Relaxed structures from a DFT study of interstitial Au in ScAl7N8 (Cm)

They can include metastable forms and reference structures, such as a clean host or a free molecule. Learned potentials proposed many of the starting structures, and made any amorphous part.

A periodic cell (Al28AuN32Sc4, charge +1), relaxed in r2SCAN with forces of up to 0.25 eV/Å left:
65
Lattice="-5.0116 6.3218 5.4805 5.0116 6.3218 -5.4805 -5.0257 6.3218 -5.484" pbc="T T T"
Al 0.005 11.07 -8.237
Al -2.68 12.657 -7.531
N -0.625 9.512 -7.405
N -0.755 12.627 -7.427
Al -2.506 9.504 -7.315
Al -1.131 12.524 -5.593
Al 0.028 6.329 -5.476
N 1.979 6.341 -5.472
Al -4.98 9.423 -5.49
N -3.084 9.416 -5.507
N 2.113 9.528 -5.488
Sc 0.012 9.554 -5.475
N -2.973 12.626 -5.546
Al -4.943 15.886 -5.518
N -3.042 15.858 -5.519
N -0.586 7.843 -4.561
Al -2.461 7.876 -4.577
Al 2.557 7.934 -4.584
N -5.612 7.981 -4.507
N -5.385 10.901 -4.455
Al -2.752 10.933 -4.462
N -0.855 11.085 -4.468
Al -2.734 14.3 -4.505
N -5.336 14.399 -4.468
N -5.595 17.313 -4.52
Al 0.044 4.716 -2.815
N 1.915 4.698 -2.804
N -3.071 4.759 -2.751
Al 0.04 7.945 -2.816
N 1.913 7.969 -2.806
Al 0.002 11.096 -2.789
Al -5.015 7.892 -2.738
N -3.069 7.892 -2.735
Al -4.972 11.032 -2.659
Al -4.943 14.261 -2.658
N -3.071 14.257 -2.658
N -3.102 11.038 -2.634
N -0.459 6.329 -2.078
N -0.605 12.648 -1.952
Al -2.344 6.319 -1.947
Al -7.526 9.502 -1.87
N -5.646 9.459 -1.915
N -0.51 9.495 -1.858
Al -7.446 12.654 -1.852
Al -2.433 3.201 -1.828
N -0.527 3.174 -1.844
Al -2.415 9.467 -1.821
Al -2.489 12.646 -1.83
N -5.542 12.651 -1.841
N -2.256 6.268 -0.046
Sc -0.109 6.315 -0.045
Sc -4.987 9.422 -0.001
N -2.862 9.497 -0.003
Sc -10.015 12.65 -0.016
N -7.952 12.643 -0.034
Au -4.065 6.788 0.484
Al -7.469 11.089 0.898
N -5.591 11.126 0.918
Al -2.443 11.077 0.898
Al -2.246 4.655 0.965
N -5.831 7.806 1.02
Al -2.153 8.107 1.02
N -3.057 4.771 2.691
N -3.023 7.927 2.748
Al -5.009 7.901 2.761

A periodic cell (Al28AuN32Sc4, atomic moments summing to 0.7 μB), relaxed in r2SCAN with forces of up to 0.32 eV/Å left:
65
Lattice="-5.0116 6.3218 5.4805 5.0116 6.3218 -5.4805 -5.0257 6.3218 -5.484" pbc="T T T"
Al 0.05 11.069 -8.303
N -0.462 9.46 -7.586
Al -2.297 9.489 -7.506
Al 2.498 9.462 -7.418
Al -2.441 12.602 -7.287
N -0.533 12.563 -7.266
Al -2.537 15.782 -7.266
Au -4.269 9.23 -6.022
N -2.91 6.357 -5.471
Sc -5.032 6.505 -5.451
N -2.25 9.5 -5.516
Sc -0.101 9.475 -5.538
Sc -5.036 12.466 -5.466
N -2.94 12.554 -5.462
Al -4.991 15.794 -5.473
N 2.107 9.447 -5.449
N -3.05 15.782 -5.437
N -5.576 14.244 -4.59
Al -2.489 14.167 -4.563
N -5.574 17.334 -4.588
Al -2.319 7.867 -4.529
Al -2.284 11.09 -4.511
Al 2.116 7.691 -4.399
N -0.368 7.75 -4.439
N -0.371 11.178 -4.422
N -5.933 11.074 -4.283
N -6.065 7.714 -4.162
N -3.096 4.747 -2.765
Al 0.03 4.773 -2.831
N 1.979 4.756 -2.798
N -3.089 7.891 -2.768
N -3.086 11.028 -2.776
Al -4.959 14.179 -2.825
N -3.091 14.175 -2.765
Al -5.025 7.849 -2.654
Al -5.012 11.047 -2.689
Al -0.026 7.861 -2.611
Al 0.008 11.071 -2.614
N 1.822 7.857 -2.538
N -0.668 3.163 -2.233
Al -2.524 6.291 -1.86
N -0.656 6.259 -1.914
N -5.643 9.459 -1.913
Al -2.525 12.627 -1.856
N -0.651 12.659 -1.908
Al -2.486 9.465 -1.842
N -0.594 9.47 -1.81
Al -7.456 12.652 -1.816
N -5.555 12.661 -1.839
N -3.126 12.543 -0.058
Al -4.982 6.322 -0.001
N -3.082 6.365 -0.038
Sc -5.031 9.465 0.039
N -2.955 9.462 -0.019
Al -5.021 12.592 -0.035
Al -1.12 3.054 0.63
N -5.634 7.755 0.924
Al -2.431 7.896 0.874
Al -2.431 11.042 0.866
Al -7.502 11.075 0.919
N -5.639 11.167 0.92
Al -2.786 4.872 1.048
Al -4.998 7.841 2.663
N -3.032 7.869 2.685
N -3.139 4.747 2.895

A periodic cell (Al28AuN32Sc4, charge -1), relaxed in r2SCAN with forces of up to 0.55 eV/Å left:
65
Lattice="-5.0116 6.3218 5.4805 5.0116 6.3218 -5.4805 -5.0257 6.3218 -5.484" pbc="T T T"
N -1.143 13.958 -9.558
Al 0.047 11.068 -8.313
N -0.463 9.455 -7.624
Al -2.305 9.512 -7.495
Al -2.436 12.619 -7.293
Al -2.534 15.783 -7.255
N -0.524 12.548 -7.241
Au -4.235 9.064 -5.903
Sc -0.089 9.494 -5.565
N -2.172 9.573 -5.571
N -2.894 6.343 -5.479
N 2.12 9.431 -5.464
N -2.944 12.562 -5.463
Al -4.987 15.795 -5.469
Sc -5.044 6.544 -5.438
N -3.041 15.787 -5.425
Al -2.371 7.916 -4.563
N -5.574 14.23 -4.608
Al -2.478 14.163 -4.557
N -5.577 17.331 -4.594
Al -2.263 11.101 -4.522
Al 2.057 7.683 -4.379
N -0.366 7.773 -4.448
N -0.346 11.181 -4.408
N -5.919 11.023 -4.3
N -3.104 4.76 -2.766
Al 0.028 4.787 -2.847
N 1.977 4.775 -2.802
N -3.086 7.896 -2.754
N -3.087 11.028 -2.785
Al -4.957 14.18 -2.843
N -3.091 14.173 -2.768
Al -5.015 11.033 -2.698
Al -5.032 7.841 -2.64
Al -0.056 7.877 -2.61
Al 0.015 11.079 -2.607
N 1.781 7.875 -2.504
N -0.675 3.202 -2.337
Al -2.475 3.148 -1.961
Al -2.525 6.293 -1.861
N -0.663 6.267 -1.92
N -5.636 9.454 -1.887
Al -2.526 12.628 -1.858
N -5.559 12.661 -1.867
N -0.656 12.658 -1.904
Al -2.494 9.474 -1.835
N -0.604 9.485 -1.799
Al -7.46 12.655 -1.82
N -3.146 12.545 -0.071
Al -5.038 12.616 -0.062
Sc -0.015 6.12 0.007
Al -4.961 6.316 0.014
N -3.063 6.353 -0.031
N -2.962 9.466 -0.01
Sc -5.041 9.468 0.084
Al -1.112 2.968 0.63
N -5.626 7.734 0.933
Al -2.43 7.896 0.878
Al -7.489 11.086 0.925
Al -2.43 11.058 0.865
N -5.631 11.206 0.897
Al -2.761 4.843 1.041
Al -5.001 7.873 2.697
N -3.029 7.878 2.686
N -3.128 4.742 2.894

A periodic cell (Al28AuN32Sc4, charge +2, atomic moments summing to 0.8 μB), relaxed in r2SCAN with forces of up to 0.13 eV/Å left:
65
Lattice="-5.0116 6.3218 5.4805 5.0116 6.3218 -5.4805 -5.0257 6.3218 -5.484" pbc="T T T"
Al 0.054 11.066 -8.209
N -0.739 9.449 -7.519
N -0.573 12.619 -7.343
Al -2.468 12.655 -7.315
Al -2.687 9.536 -7.093
Al -4.851 15.821 -5.568
Al -0.008 6.342 -5.481
N 1.938 6.414 -5.522
N 2.07 9.388 -5.517
Sc -0.002 9.478 -5.531
Al -0.094 12.534 -5.493
N -2.98 12.624 -5.494
N -2.963 15.805 -5.521
Sc -5.009 18.91 -5.465
Al -5.048 9.455 -5.425
N -3.114 9.485 -5.338
Al -2.465 14.195 -4.567
N -0.603 7.832 -4.521
N -5.606 7.937 -4.497
Al -2.479 7.877 -4.525
Al 2.552 7.907 -4.545
N -5.617 10.965 -4.491
Al -2.516 11.079 -4.491
N -0.657 11.083 -4.487
N -5.423 14.399 -4.471
N -5.708 17.18 -4.459
N -3.079 4.648 -2.834
Al 0.031 7.881 -2.764
Al 0.047 11.072 -2.764
Al 0.027 4.742 -2.747
N 1.955 4.725 -2.738
Al -4.985 7.897 -2.735
N -3.072 7.891 -2.704
N 1.936 7.881 -2.745
Al -4.98 11.031 -2.732
N -3.08 11.073 -2.7
Al -4.86 14.145 -2.678
N -3.013 14.221 -2.738
Al -2.491 6.21 -1.962
N -0.614 6.306 -1.964
N -5.618 9.463 -1.951
Al -7.493 9.479 -1.891
Al -2.454 12.646 -1.854
N -0.568 12.635 -1.924
Al -7.447 12.672 -1.873
Al -2.398 3.137 -1.844
N -0.489 3.16 -1.823
Al -2.404 9.521 -1.846
N -0.498 9.477 -1.843
N -5.537 12.626 -1.839
N -3.218 5.783 -0.245
Sc -0.04 6.322 -0.003
Sc -5.022 9.47 -0.009
N -2.909 9.724 0.013
N -7.957 12.639 -0.022
Au -2.824 7.665 0.241
Al -2.458 4.589 0.935
Al -7.433 11.064 0.879
Al -2.575 11.292 0.908
N -5.586 7.753 0.974
N -5.562 11.161 0.969
Al -1.685 9.205 1.739
N -3.062 4.758 2.725
Al -4.939 7.883 2.736
N -3.02 8.01 2.827

A periodic cell (Al28AuN32Sc4, charge +1), relaxed in r2SCAN with forces of up to 0.35 eV/Å left:
65
Lattice="-5.0116 6.3218 5.4805 5.0116 6.3218 -5.4805 -5.0257 6.3218 -5.484" pbc="T T T"
Al 0.044 11.058 -8.137
N -0.629 9.483 -7.393
Al -2.509 9.526 -7.348
Al -2.434 12.682 -7.332
N -0.529 12.677 -7.321
Sc 0.029 9.437 -5.481
N 2.15 9.523 -5.487
Al -4.946 9.588 -5.517
N -3.043 9.564 -5.519
Sc -4.999 12.677 -5.494
N -2.935 12.666 -5.513
Al -4.974 15.772 -5.492
N -3.077 15.766 -5.507
Au 0.951 6.808 -4.959
Al -2.452 11.112 -4.579
N -0.574 11.147 -4.566
Al -2.459 14.223 -4.575
N -0.82 7.833 -4.454
Al -2.733 8.006 -4.503
N -5.329 8.097 -4.467
Al 2.861 8.128 -4.473
N -5.591 11.018 -4.52
N -5.609 14.332 -4.51
N -5.378 17.25 -4.453
Al 0.007 4.803 -2.788
N 1.961 4.795 -2.787
Al -5.003 11.099 -2.758
Al 0.045 11.065 -2.817
Al 0.004 7.928 -2.713
Al -4.943 7.967 -2.654
N -3.071 7.962 -2.655
N 1.995 7.954 -2.739
N -3.067 11.112 -2.746
Al -5.012 14.241 -2.742
N -3.067 14.243 -2.734
N -3.097 4.745 -2.634
Al -7.691 12.684 -2.058
N -0.456 12.679 -2.077
N -0.504 3.201 -1.861
N -0.602 6.352 -1.947
N -5.635 9.543 -1.925
N -5.765 12.656 -1.949
Al -2.341 12.672 -1.941
Al -2.41 3.174 -1.823
Al -2.486 6.352 -1.828
Al -7.515 9.53 -1.838
Al -2.429 9.55 -1.829
N -0.523 9.524 -1.844
Al -6.142 12.556 -0.12
N -7.983 12.652 -0.071
Al -4.98 6.354 0.004
N -3.029 6.367 0.01
Sc -4.995 9.581 0.003
N -2.896 9.559 -0.009
N -2.248 12.625 -0.038
Sc -0.103 12.66 -0.047
Al -2.437 4.779 0.896
N -5.596 7.869 0.916
Al -2.452 7.964 0.895
Al -7.754 10.964 1.018
Al -2.239 11.004 0.966
N -5.858 11.115 1.009
N -3.095 4.723 2.673
Al -4.97 7.972 2.662
N -3.097 7.996 2.672

A periodic cell (Al28AuN32Sc4, atomic moments summing to 0.7 μB), relaxed in r2SCAN with forces of up to 0.24 eV/Å left:
65
Lattice="-5.0116 6.3218 5.4805 5.0116 6.3218 -5.4805 -5.0257 6.3218 -5.484" pbc="T T T"
Al -0.022 11.043 -8.233
N -0.627 9.479 -7.417
Al -2.515 9.483 -7.305
N -0.538 12.648 -7.309
Al -2.442 12.658 -7.298
Au -4.042 16.382 -5.952
Al 0.009 6.382 -5.512
N 1.908 6.389 -5.53
Al -4.996 9.476 -5.485
N -3.048 9.484 -5.466
Sc 0.008 9.485 -5.485
N 2.072 9.478 -5.525
Al 0.04 12.575 -5.487
N -2.916 12.679 -5.475
Sc -5.013 12.755 -5.484
Al -2.465 7.892 -4.573
Al 2.553 7.911 -4.603
N -5.609 7.963 -4.569
N -5.584 11.014 -4.589
Al -2.474 11.08 -4.57
N -0.595 7.825 -4.523
N -0.603 11.138 -4.503
Al -2.259 14.131 -4.504
N -5.876 14.255 -4.426
N -5.974 17.397 -4.341
N -3.083 4.72 -2.783
N -3.113 7.846 -2.798
Al -4.974 7.851 -2.827
Al -0.004 7.881 -2.765
N 1.954 7.885 -2.77
Al -4.974 11.098 -2.831
N -3.107 11.105 -2.789
N -3.089 14.238 -2.795
Al -5.023 14.254 -2.775
Al -0.011 11.06 -2.726
Al 0.015 4.768 -2.646
N 1.871 4.767 -2.6
N -5.44 9.477 -2.093
Al -7.289 9.434 -2.012
N -0.78 9.421 -1.979
Al -2.663 9.471 -1.981
Al -2.463 3.152 -1.87
Al -2.528 6.31 -1.871
N -0.652 6.342 -1.92
N -5.535 12.643 -1.866
N -0.666 12.633 -1.923
Al -2.536 12.653 -1.864
N -0.561 3.152 -1.84
Al -7.436 12.624 -1.835
N -3.072 6.254 -0.05
N -7.192 9.382 0.013
Sc -5.115 9.463 -0.034
N -2.955 9.478 -0.022
Sc -0.008 12.519 0.007
N -7.877 12.638 -0.008
Al -1.09 9.491 0.132
Al -2.434 4.719 0.863
N -5.365 7.717 1.039
Al -2.74 7.772 1.014
Al -7.282 11.115 0.969
N -5.38 11.223 1.025
Al -2.801 11.192 1.029
N -3.013 4.744 2.675
Al -4.975 7.864 2.83
N -3.106 7.875 2.853

A periodic cell (Al28AuN32Sc4, charge -1), relaxed in r2SCAN with forces of up to 0.24 eV/Å left:
65
Lattice="-5.0116 6.3218 5.4805 5.0116 6.3218 -5.4805 -5.0257 6.3218 -5.484" pbc="T T T"
Al -0.031 11.071 -8.191
N -0.613 9.503 -7.366
Al -2.502 9.508 -7.258
Al -2.429 12.672 -7.253
N -0.523 12.675 -7.244
Au -3.976 16.478 -5.867
N -2.82 6.355 -5.452
Al 0.005 6.402 -5.492
N 1.896 6.422 -5.501
N 2.084 9.504 -5.485
Sc -5.003 12.805 -5.452
Al -4.982 9.496 -5.444
N -3.031 9.509 -5.418
Sc 0.019 9.515 -5.432
N -2.904 12.698 -5.43
Sc -5.034 18.815 -5.433
Al 2.566 7.928 -4.566
N -5.568 11.048 -4.571
N -0.573 7.838 -4.498
Al -2.444 7.915 -4.532
N -5.601 7.99 -4.538
Al -2.448 11.106 -4.521
Al -2.222 14.147 -4.468
N -0.577 11.16 -4.437
N -5.843 14.33 -4.412
N -6.05 17.482 -4.241
N -3.126 7.841 -2.774
Al -4.976 7.865 -2.799
Al -4.966 11.128 -2.81
N -3.106 11.133 -2.756
Al -5.011 14.292 -2.753
N -3.077 14.263 -2.762
N -3.071 4.739 -2.743
Al -0.007 7.902 -2.734
N 1.965 7.902 -2.729
Al 0.01 4.779 -2.597
Al -0.002 11.041 -2.612
N 1.851 4.783 -2.526
N -5.413 9.504 -2.079
N -0.831 9.398 -2.013
Al -7.268 9.452 -1.956
Al -2.67 9.477 -1.968
N -0.649 6.357 -1.888
N -5.525 12.672 -1.851
N -0.671 12.658 -1.879
Al -2.458 3.169 -1.831
N -0.557 3.162 -1.798
Al -2.521 6.332 -1.835
Al -7.424 12.647 -1.8
Al -2.534 12.675 -1.827
N -3.044 6.288 -0.008
N -7.108 9.352 0.024
Sc -5.082 9.468 -0.009
N -2.927 9.513 0.002
Al -4.944 6.271 0.057
Al -1.038 9.604 0.116
Al -2.418 4.747 0.902
Al -2.694 7.83 1.039
Al -7.259 11.126 0.999
N -5.327 7.729 1.094
N -5.345 11.235 1.061
Al -2.844 11.222 1.084
N -2.982 4.763 2.708
Al -4.954 7.872 2.876
N -3.082 7.904 2.886

A periodic cell (Al28AuN32Sc4, charge -3), relaxed in r2SCAN with forces of up to 0.19 eV/Å left:
65
Lattice="-5.0116 6.3218 5.4805 5.0116 6.3218 -5.4805 -5.0257 6.3218 -5.484" pbc="T T T"
Al -0.013 11.02 -8.104
Al 2.495 9.441 -7.311
N -0.603 9.453 -7.256
Al -2.445 12.627 -7.28
N -0.538 12.668 -7.302
Al -2.502 9.45 -7.21
Au -4.321 15.89 -6.014
Al -4.959 9.437 -5.469
N 2.039 9.439 -5.486
N -2.939 12.63 -5.483
N -3.01 9.462 -5.39
Sc -0.068 9.472 -5.209
Al -2.843 14.297 -4.67
N -0.589 7.606 -4.618
Al -2.441 7.812 -4.556
N -5.562 7.872 -4.637
Al 2.608 7.862 -4.632
N -5.533 11.006 -4.647
Al -2.432 11.106 -4.533
N -0.586 11.3 -4.531
N -6.003 17.388 -4.15
N -6.178 14.049 -4.11
Al -4.971 7.826 -2.879
Al 0.036 7.792 -2.864
Al -4.967 11.046 -2.882
N -3.088 4.668 -2.799
N -3.115 7.81 -2.786
N 1.996 7.829 -2.818
N -0.776 9.41 -2.779
N -3.113 11.081 -2.774
N -3.151 14.22 -2.77
Al 0.065 11.052 -2.698
Al -0.004 4.717 -2.615
N 1.849 4.711 -2.555
Al -5.093 14.185 -2.627
N -5.475 9.436 -2.186
Al -2.451 9.45 -2.034
Al -7.317 9.468 -2.042
Al -2.516 6.276 -1.905
N -0.654 6.317 -1.948
Al -2.533 12.623 -1.895
N -0.697 12.628 -1.936
N -0.618 3.136 -1.798
N -5.537 12.522 -1.82
Al -7.446 12.572 -1.795
N -3.044 6.202 -0.116
N -7.132 9.437 -0.099
Sc -5.063 9.426 -0.113
N -2.865 9.496 -0.071
Al -4.953 12.553 -0.052
N -3.065 12.65 -0.06
Al -4.952 6.312 -0.038
Sc -0.083 6.593 0.006
Sc 0.011 12.286 -0.031
N -7.909 12.539 0.031
Al -1.14 9.374 0.623
Al -2.383 4.711 0.819
Al -7.295 11.017 0.91
N -4.975 7.79 1.04
N -5.345 11.112 1.05
Al -2.993 7.69 1.111
Al -2.805 11.166 1.056
N -2.956 4.765 2.609
Al -5.018 7.863 2.872
N -3.169 7.856 3.054

A periodic cell (Al28AuN32Sc4, charge -3, atomic moments summing to 1 μB), relaxed in r2SCAN with forces of up to 0.58 eV/Å left:
65
Lattice="-5.0116 6.3218 5.4805 5.0116 6.3218 -5.4805 -5.0257 6.3218 -5.484" pbc="T T T"
N -1.099 11.124 -9.62
Al -0.018 11.01 -8.141
N -0.607 9.446 -7.28
Al 2.503 9.445 -7.302
Al -2.433 12.622 -7.304
N -0.533 12.664 -7.318
Al -2.515 9.446 -7.231
Au -4.228 15.767 -5.883
Al -4.966 9.446 -5.473
N 2.038 9.445 -5.483
N -2.866 12.654 -5.476
Sc -4.986 12.975 -5.479
Sc -4.987 18.558 -5.478
N -3.012 9.447 -5.404
Sc -0.074 9.445 -5.224
Al 2.608 7.839 -4.657
N -5.549 7.854 -4.666
N -5.547 11.037 -4.666
N -0.579 7.61 -4.563
N -0.579 11.281 -4.563
Al -2.323 14.193 -4.565
Al -2.424 7.816 -4.533
Al -2.425 11.075 -4.53
N -6.114 14.084 -4.14
Al -4.99 7.828 -2.892
N 2.025 7.801 -2.858
Al -4.99 11.063 -2.892
N -3.077 4.687 -2.768
N -3.137 7.804 -2.782
Al 0.052 7.853 -2.767
N -0.846 9.445 -2.793
Al 0.051 11.037 -2.766
N -3.138 11.086 -2.78
N -3.076 14.204 -2.769
Al -5.031 14.203 -2.662
Al -0.032 4.726 -2.597
N 1.816 4.709 -2.519
N -5.508 9.446 -2.213
Al -7.367 9.446 -2.049
Al -2.496 9.444 -2.045
Al -2.521 6.297 -1.871
N -0.665 6.321 -1.913
Al -2.523 12.594 -1.87
N -0.667 12.569 -1.912
N -0.618 3.124 -1.796
N -5.544 12.549 -1.838
Al -7.445 12.592 -1.825
N -3.104 6.24 -0.082
Al -4.984 6.308 -0.057
N -7.125 9.441 -0.104
Sc -5.089 9.445 -0.139
Al -4.987 12.582 -0.056
N -3.105 12.651 -0.08
N -2.897 9.445 -0.044
N -7.879 12.558 0.004
Al -1.124 9.443 0.606
Al -2.401 4.73 0.821
Al -7.343 11.015 0.913
N -5.316 7.776 1.048
N -5.323 11.114 1.046
Al -2.917 7.713 1.079
Al -2.909 11.178 1.077
N -2.987 4.768 2.62
Al -5.042 7.842 2.888
N -3.196 7.861 2.965

A periodic cell (Al56AuN64Sc8, charge -3), relaxed in r2SCAN:
129
Lattice="-10.0372 -6.3218 -0.0035 10.0372 -6.3218 0.0035 0.0141 -6.3218 10.9645" pbc="T T T"
Al -0.002 -9.492 0.03
N 1.969 -9.517 0.012
Al 5.037 -6.322 0.009
Sc 0.01 -6.162 0.033
Sc 0.06 -0.185 0.037
N 2.012 -6.577 0.072
Al -0.713 -3.193 0.102
Al -2.511 -11.045 0.918
N -0.593 -11.034 0.949
Al 2.565 -11.024 0.941
Al -2.516 -7.946 0.906
Al 2.717 -5.072 0.945
N -0.618 -7.982 0.962
Al 2.542 -8.01 0.971
N 4.455 -7.863 1.004
Al 7.368 -7.833 1.019
Al -7.367 -7.681 0.987
N -5.508 -7.745 1.031
N -5.565 -4.802 0.993
Al -2.687 -4.826 1.022
N -0.888 -1.599 1.142
N 4.596 -4.968 1.161
N -0.911 -4.745 1.17
Al 0.007 -11.061 2.714
N 1.936 -11.046 2.749
Al 0.007 -7.919 2.712
N 1.929 -4.76 2.739
Al 0.007 -4.721 2.747
Al 0.006 -1.613 2.746
Al -4.921 -11.096 2.835
N -3.024 -11.084 2.796
Al 4.985 -11.079 2.788
N -8.114 -7.879 2.777
Al -4.952 -7.881 2.752
N -3.054 -7.886 2.773
N 1.929 -7.938 2.775
Al 4.986 -7.887 2.79
N 6.863 -7.883 2.843
N -3.182 -4.76 2.849
N -0.609 -9.489 3.542
Al 2.486 -12.646 3.648
Al -7.462 -9.485 3.605
Al -2.485 -9.48 3.645
N -5.675 -6.333 3.554
N 4.356 -6.333 3.598
N -0.641 -3.165 3.581
Al -2.418 -12.652 3.671
N -0.516 -12.646 3.678
N -5.534 -9.477 3.668
Al 2.551 -9.485 3.659
N 4.452 -9.486 3.681
Al 7.505 -9.483 3.663
Al -2.425 -6.322 3.662
N -0.516 -6.331 3.683
Al 2.48 -6.329 3.655
Sc 0.009 -15.797 5.501
N 1.969 -12.654 5.458
Sc -5.001 -12.613 5.478
N -2.937 -12.642 5.482
Al 0.031 -12.627 5.518
N -7.967 -9.473 5.454
Al -5.007 -9.467 5.505
N -3.046 -9.472 5.496
Sc -0.001 -9.484 5.492
N 2.069 -9.47 5.451
Al 5.057 -9.476 5.513
N 7.017 -9.473 5.523
Sc -4.997 -6.338 5.46
N -2.927 -6.32 5.483
Al 0.027 -6.321 5.519
N 1.963 -6.306 5.494
Al 2.561 -11.075 6.318
Al -2.42 -14.192 6.426
Al 2.526 -14.215 6.445
Al -2.474 -11.072 6.419
Al 7.602 -11.077 6.431
Al -7.509 -11.035 6.419
N 4.452 -10.991 6.419
N -5.628 -7.99 6.446
N 4.44 -7.955 6.405
Al -2.458 -7.884 6.427
Al 2.556 -7.896 6.381
N -0.548 -14.116 6.484
N -0.619 -11.15 6.457
N -5.63 -10.95 6.455
N -0.582 -7.803 6.468
N -0.561 -4.833 6.486
N 1.88 -11.07 7.993
Al -4.888 -14.153 8.146
N -3.005 -14.183 8.21
N 1.953 -14.166 8.249
Al 5.002 -14.226 8.205
N -8.1 -11.071 8.229
N -3.149 -11.064 8.204
Al 5.128 -11.063 8.192
N 7.026 -11.072 8.222
Al -5.038 -11.042 8.21
Al 0.029 -11.029 8.245
N -3.137 -7.888 8.198
Al 0.037 -7.922 8.245
N 1.962 -7.904 8.174
Al 0.058 -14.163 8.271
Al -10.013 -11.085 8.265
Al 2.769 -9.587 8.817
N 4.647 -9.404 8.784
N -0.624 -12.598 9.046
N -5.657 -9.477 9.009
Al -2.561 -9.472 9.029
N -0.734 -9.457 9.016
N -0.531 -15.791 9.145
Al 2.483 -15.765 9.122
Al -7.454 -12.669 9.133
N 4.558 -12.663 9.105
Al 7.54 -12.659 9.134
N -5.545 -12.632 9.107
Al -2.489 -12.613 9.123
N -0.601 -6.351 9.064
Al -2.482 -15.791 9.156
Al 2.628 -12.376 9.279
N 3.142 -10.767 10.213
N -3.093 -12.663 10.941
Sc 4.711 -9.571 10.892
Sc -5 -9.483 10.927
Au 1.59 -9.452 10.923
N -3.02 -15.822 10.952
Al -4.996 -12.649 10.961
N 6.96 -12.64 10.955
N -7.89 -12.5 10.951
N -2.905 -9.491 10.95

A periodic cell (Al56AuN64Sc8, charge -3), relaxed in r2SCAN with forces of up to 0.11 eV/Å left:
129
Lattice="-10.0372 -6.3218 -0.0035 10.0372 -6.3218 0.0035 0.0141 -6.3218 10.9645" pbc="T T T"
N -2.925 -9.486 0.008
N 2.01 -9.487 0.012
Al -5.052 -6.355 -0.002
Al 4.983 -6.295 0.006
Sc 0.033 -6.033 0.009
N -2.93 -3.168 0.045
Sc 0.034 -0.292 0.007
Al 0.024 -9.487 0.057
Al -1.126 -3.178 0.607
Al -7.425 -7.913 0.844
Al 2.598 -4.735 0.843
Al 2.548 -11.077 0.927
Al -2.422 -11.042 0.935
Al -2.421 -7.929 0.935
Al 2.542 -7.894 0.926
N -0.534 -11.029 0.979
N -0.532 -7.943 0.975
N -5.532 -7.771 1.043
N 4.472 -7.833 0.994
N 4.496 -4.878 1.043
N -5.555 -4.815 0.991
Al 7.233 -7.718 1.098
Al -2.821 -4.936 1.096
N -1.038 -4.856 1.333
N -1.021 -1.495 1.324
Al -4.939 -11.087 2.75
N 1.951 -11.067 2.746
N -8.135 -7.944 2.685
N 1.947 -7.906 2.744
N 1.901 -4.709 2.687
Al -0.011 -14.233 2.815
N -3.026 -11.084 2.785
Al 0.028 -11.052 2.756
Al 4.923 -11.081 2.817
Al -4.939 -7.887 2.754
N -3.025 -7.887 2.786
Al 0.025 -7.922 2.756
Al 4.925 -7.888 2.814
Al -0.014 -4.745 2.817
N 6.79 -7.878 2.919
N -3.254 -4.773 2.921
N -5.686 -6.364 3.549
Al 2.489 -12.689 3.601
Al -7.443 -9.488 3.602
N -0.558 -9.487 3.63
Al 2.487 -6.284 3.6
N 4.35 -6.286 3.554
N -0.671 -3.167 3.595
Al -2.416 -12.648 3.706
N -0.502 -12.649 3.708
N -5.51 -9.489 3.665
Al -2.434 -9.487 3.679
Al 2.489 -9.485 3.68
N 4.395 -9.484 3.694
Al 7.467 -9.488 3.697
Al -2.413 -6.324 3.708
N -0.5 -6.328 3.713
N -7.934 -9.487 5.438
Al 0.09 -12.721 5.495
N 2.022 -12.697 5.456
Sc -4.995 -12.618 5.453
N -2.935 -12.643 5.515
Sc -10 -9.487 5.491
Al -4.93 -9.486 5.516
N -2.964 -9.486 5.54
N 2.025 -9.486 5.494
Al 5.053 -9.488 5.506
N 6.998 -9.488 5.541
Sc -4.993 -6.353 5.453
N -2.933 -6.333 5.518
Al 0.09 -6.257 5.5
N 2.024 -6.277 5.455
Sc -0.08 -9.485 5.71
Al 2.58 -14.257 6.409
Al -2.429 -14.211 6.434
N -0.521 -11.339 6.43
Al 2.563 -11.08 6.359
Al 7.61 -11.086 6.438
Al -7.457 -11.038 6.405
N 4.455 -11.002 6.412
N 4.459 -7.973 6.409
Al 2.566 -7.893 6.357
N -0.518 -7.637 6.441
N -0.553 -14.181 6.489
Al -2.374 -11.102 6.492
N -5.585 -10.96 6.462
N -5.584 -8.012 6.464
Al -2.37 -7.873 6.496
N -0.551 -4.792 6.489
N 2.039 -7.877 8.148
Al -4.907 -14.214 8.157
N -3.019 -14.226 8.227
N 1.953 -14.22 8.217
N -8.084 -11.077 8.211
Al -4.995 -11.061 8.22
Al 0.075 -11.099 8.234
N 2.032 -11.095 8.153
Al 5.131 -11.084 8.161
N 7.019 -11.07 8.231
N -0.801 -9.492 8.168
Al -4.995 -7.91 8.222
Al 0.034 -14.21 8.267
Al -10.003 -11.082 8.263
N -3.127 -11.099 8.257
N -3.127 -7.878 8.261
Al 0.079 -7.884 8.255
Al 2.77 -9.485 8.931
N 4.624 -9.488 8.858
N -5.646 -9.486 9.009
Al -2.416 -9.489 8.985
Al 2.504 -15.81 9.117
Al -7.443 -12.66 9.107
N -5.536 -12.66 9.107
Al -2.489 -12.652 9.145
N -0.617 -12.664 9.063
Al 2.593 -12.637 9.113
N 4.5 -12.634 9.112
Al 7.548 -12.644 9.149
N -0.619 -6.303 9.063
Al -2.432 -15.809 9.154
N -0.502 -15.807 9.162
Au 0.738 -9.473 10.452
N 2.857 -9.485 10.813
N 2.162 -12.683 10.937
N -7.869 -12.613 10.935
Sc -5.012 -9.481 10.928
Sc 4.945 -9.487 10.935
N -3.123 -12.717 10.955
N 6.915 -12.581 10.961
